{"formula": "trigonal Sc₂In₄O₉(011̄2) surface", "sg": "P3̄c1", "xc": "the study of adsorption in HSE06 (starting from r²SCAN's structures)", "adsorption energy of H by HSE06 [eV]": 0.02}
{"formula": "tetragonal MgZr₂Cu(001) surface", "sg": "P4/mmm", "xc": "the study of adsorption in HSE06 (starting from r²SCAN's structures)", "adsorption energy of H by HSE06 [eV]": -0.92, "adsorption energy of S by HSE06 [eV]": -4.14, "adsorption energy of H less that of S by HSE06 [eV]": 3.21}
{"formula": "MgZr5N6", "sg": "C2/m", "case": "(131) surface", "xc": "the study of adsorption in HSE06 (starting from r²SCAN's structures)", "adsorption energy of H by HSE06 [eV]": -0.26, "adsorption energy of S by HSE06 [eV]": -1.40, "adsorption energy of H less that of S by HSE06 [eV]": 1.14}
{"formula": "cubic aluminium antimonide(110) surface", "sg": "F4̄3m", "xc": "the study of adsorption in HSE06 (starting from r²SCAN's structures)", "adsorption energy of H by HSE06 [eV]": 0.52}
{"formula": "HfTiAs", "sg": "I4/mmm", "case": "(112) surface", "xc": "the study of adsorption in HSE06 (starting from r²SCAN's structures)", "adsorption energy of H by HSE06 [eV]": -1.48, "adsorption energy of N by HSE06 [eV]": -2.70, "adsorption energy of H less that of N by HSE06 [eV]": 1.22}
{"formula": "cubic LaYPd₄(100) surface", "sg": "F4̄3m", "xc": "the study of adsorption in HSE06 (starting from r²SCAN's structures)", "adsorption energy of H by HSE06 [eV]": -0.782}
{"formula": "monoclinic Hf₃NiGe₃(201̄) surface", "sg": "C2/m", "xc": "the study of adsorption in HSE06 (starting from r²SCAN's structures)", "adsorption energy of H by HSE06 [eV]": -0.98, "adsorption energy of S by HSE06 [eV]": -2.50, "adsorption energy of H less that of S by HSE06 [eV]": 1.52}
{"formula": "orthorhombic LaRh₅Si₂(103) surface", "sg": "Immm", "xc": "the study of adsorption in HSE06 (starting from r²SCAN's structures)", "adsorption energy of H by HSE06 [eV]": -0.873, "adsorption energy of CO by HSE06 [eV]": -2.23, "adsorption energy of H less that of CO by HSE06 [eV]": 1.36}
{"formula": "tetragonal ScRh₃As(001) surface", "sg": "I4mm", "xc": "the study of adsorption in HSE06 (starting from r²SCAN's structures)", "adsorption energy of H by HSE06 [eV]": -0.881}
{"formula": "orthorhombic HfSb(001) surface", "sg": "Cmcm", "xc": "the study of adsorption in HSE06 (starting from r²SCAN's structures)", "adsorption energy of H by HSE06 [eV]": -0.844}
{"formula": "rhombohedral PtCu₆(0001) surface", "sg": "R3̄", "xc": "the study of adsorption in HSE06 (starting from r²SCAN's structures)", "adsorption energy of H by HSE06 [eV]": -0.445, "adsorption energy of CO by HSE06 [eV]": -1.53, "adsorption energy of H less that of CO by HSE06 [eV]": 1.09}
{"formula": "Er3InSe2", "sg": "Immm", "case": "(010) surface", "xc": "the study of adsorption in HSE06 (starting from r²SCAN's structures)", "adsorption energy of H by HSE06 [eV]": -0.38}
{"formula": "trigonal NbRh₃Al₂(0001) surface", "sg": "P3̄m1", "xc": "the study of adsorption in HSE06 (starting from r²SCAN's structures)", "remark": "at this coverage", "adsorption energy of H by HSE06 [eV]": -0.04, "adsorption energy of H less that of S by HSE06 [eV]": 0.91}
{"formula": "monoclinic Hf₈C₂N₃(201̄) surface", "sg": "C2/m", "xc": "the study of adsorption in HSE06 (starting from r²SCAN's structures)", "adsorption energy of H by HSE06 [eV]": -1.27, "adsorption energy of N by HSE06 [eV]": -2.34, "adsorption energy of H less that of N by HSE06 [eV]": 1.07}
{"formula": "monoclinic Ba₂ZnO₃(101̄) surface", "sg": "C2/c", "xc": "the study of adsorption in HSE06 (starting from r²SCAN's structures)", "remark": "at this coverage", "adsorption energy of H by HSE06 [eV]": 0.37}
{"formula": "orthorhombic copper germanium telluride(101) surface", "sg": "Imm2", "xc": "the study of adsorption in HSE06 (starting from r²SCAN+rVV10's structures)", "remark": "on one of two sides that nearly tie", "adsorption energy of H by HSE06 [eV]": -0.295}